Within our DFT code (PBEsol), AlN: AlN with 1 O and 2 Si added, and 2 Al removed, in charge state −2, structure e42598 is found to have an energy from the start of -0.59 eV.

Within VASP (PBEsol with hybrid band edges), GaAs containing 10^17 Be atoms/cm³, grown at 1000 °C and anion richness 0.6 (0 = anion-poor, 1 = anion-rich) (remark: in holes, at the solubility limit) is found to have a log10 of the doping limit per cm³ of 20.31.

The (0001) face of magnesium thiogallate (MgGa2S4) [#164] was studied in HSE06, with the vacuum from r2SCAN+rVV10, where its ionisation energy by HSE06 equals 6.20 eV and its electron affinity by HSE06 at the most stable face equals 3.78 eV.

CeTaC2 [#12] was studied in r2SCAN, where its calculated band gap equals 0.00 eV.